Calculations on the second transition state in the aqueous oxidation of the Si-H bond of Si(GeH3)(SiH3)2-H (a cluster model of SiGe) by H2O2 (3 further explicit waters, etchant at 1 mol/L, multistep oxidation; at this point: H-O forms, Si-H breaks and O-O breaks) with B3LYP-D4/C-PCM yield a Si-H distance (bond to the leaving group) of 1.547 Å and a magnitude of the imaginary frequency of 566 cm-1.
With optB88-vdW//rev-vdW-DF2, we obtain for Mo(N(CH3)2)4 adsorbed on Mo(110) precovered with 14.3 Zn per nm² (surface cell area 1.75 nm²) (remark: the same calculation in rev-vdW-DF2 missed its lab check on clean surfaces) an adsorption energy (negative if bound) of -1.14 eV.
Calculations on gaseous InClI (name: chloroiodoindium) with G0W0@ωB97X-D3(BJ)//ωB97X-D3(BJ) (remark: not checked against measurements) yield a binding energy of occupied level 7 (counted from the highest, with levels of like energy grouped) of 14.3 eV, a binding energy of occupied level 8 (counted from the highest, with levels of like energy grouped) of 21.0 eV, a binding energy of occupied level 9 (counted from the highest, with levels of like energy grouped) of 24.0 eV, a binding energy of occupied level 10 (counted from the highest, with levels of like energy grouped) of 25.7 eV and a binding energy of occupied level 11 (counted from the highest, with levels of like energy grouped) of 25.8 eV.
Calculations on CH3CH2OH* → CH3CH2O* + H* on Ru(0001) with 1.9 chd per nm² (1.59 nm² cell, chd: 1,3-cyclohexadiene) with RPBE//rev-vdW-DF2 (remark: any barrier to entering the layer is left out) yield an energy of the transition state relative to the gas-phase reactant of 0.92 eV.
Calculations on the GaAs(110) surface carrying 5.9 adsorbed fluorine atoms per nm², with no adsorbates beforehand (1.35 nm² surface cell) with r²SCAN+rVV10 (remark: a rebuilt layer, which a real surface needn't reach) yield a number of broken back bonds in the cell of 8.
Calculations on the reaction SiH2Cl* → SiH2* + Cl* (decomposition of an adsorbed fragment; the group's Cl moves to a surface Ge atom that is three or more bonds from its site, and its Si atom bonds to a surface Ge atom that is two bonds from its site) at the two atoms of one dimer (Ge-SiH2Cl and Ge-Cl) on otherwise clean Ge (001)-2×1 surface with +1.5% in-plane lattice strain (2.64 nm² surface cell) with RPBE//r²SCAN+rVV10 (remark: not checked against measurements) yield a reaction energy (to the product, at the best site found) of 0.17 eV.
Calculations on Al on Si's site next to a vacancy of Si in 4H-SiC (P63mc) (on the hexagonal site of Si and the quasi-cubic site of Si, net spin 3 μB at charge -2 and 2 μB at charge -3) with HISS (remark: the spin is unsure; the pair isn't bound at some charges; this method missed its lab check) yield a transition level above valence band (-2/-3) of 3.06 eV and a transition level below conduction band (-2/-3) of 0.62 eV.
Calculations on a Zn atom (neighbours O at 1.86, 1.99 and 2.07 Å; H at 1.67 Å; nearest metal Zn at 2.56 Å; 1.67 Å from the defect) at an O vacancy holding two H (charge 0; as two H on metals; the missing O was bonded to 1 Ga and 3 Zn; nearest metals Zn at 2.0 Å, Ga at 2.2 Å, Zn at 2.3 Å, Zn at 2.3 Å and Ga at 3.3 Å) in non-crystalline Ga-Zn oxide of metal composition Ga:Zn = 1:2 with HSE06 on r²SCAN geometries (remark: such values missed their lab check; a learned potential made the glass) yield a quadrupole coupling C_Q of ⁶⁷Zn of -27.4 MHz and a field-gradient asymmetry η of 0.63.
Calculations on a single O atom adsorbed on Au(100) with RPBE (remark: not checked against measurements) yield an adsorption energy from the free atom (negative if bound) of -2.565 eV.
Calculations on the product complex for the gas-phase abstraction reaction SiH2I2 + NH2 → SiHI2 + NH3 (doublet state) with PBE0-D3(BJ)//ωB97X-D3(BJ) (remark: not checked against measurements) yield an enthalpy at 298 K relative to the separated reactants of -124.1 kJ/mol.
With HSE06 hybrid DFT, we obtain for an Al interstitial defect in α-Si3N4 (remark: a lower state may be missing; a charge may not be stable; the carriers may be the host's own; this method missed its lab check) a lowest stable charge of -5 e.
Calculations on rhodium interstitial in amorphous Sc2O3 (charge state +2, ground-state site in each structural model, averaged over models) with r2SCAN meta-GGA (remark: a learned potential made the glass) yield a Bader charge of Rh of 0.84 e and a net spin moment of 1 μB.